Simulation summary

Within MACE-MPA-0 (machine-learned potential), Pd substituting for Ni in Co6PtNi2Al3 [P-1] (1 in 4) is found to have a substitution energy of -0.01 eV.

Within DFT (PBEsol), a P-for-N substitution (PN) (5-fold site) in CsLi2H6N3 [Cmcm, orthorhombic] (1-in-12 replacement) is found to have a substitution energy of 0.97 eV.

Within PET-OMat-S (machine-learned potential), Sc substituting for Nb (site 3 of 7) in Ti3Nb13 [Amm2] (1 in 26) is found to have a substitution energy of 0.52 eV.

A Pd-for-Al substitution (PdAl) in B2 IrAl [Pm-3m, cubic] (1-in-16 replacement) was studied in hybrid DFT (HSE06), where its substitution energy equals 2.38 eV.

An Ag-for-Pt substitution (AgPt) in Ir3Pt [C2/m, monoclinic] (1-in-9 replacement) was studied in DFT (PBEsol), where its substitution energy equals 0.68 eV.

Within hybrid DFT (HSE06), a Sb-for-Si substitution (SbSi) (site 5 of 5) in Sn3Si5C6Ge2 [P1, triclinic] (1-in-10 replacement) (remark: doubtful: the cells may differ in a second way, such as a distortion that only some of them made, so their differences needn't come from the stated change) is found to have a substitution energy of 1.31 eV.

Within DFT (LDA), a Nb-for-Rh substitution (NbRh) in CsCl-type RhIn (1-in-16 replacement) (remark: doubtful: it includes the strain energy of another functional's geometry) is found to have a substitution energy of 1.64 eV.

Within MS-B86bl, a Tl-for-Al substitution (TlAl) in SrNiAl2 [Cmcm, orthorhombic] (1-in-16 replacement) (remark: doubtful: it includes the strain energy of another functional's geometry) is found to have a substitution energy of 0.51 eV.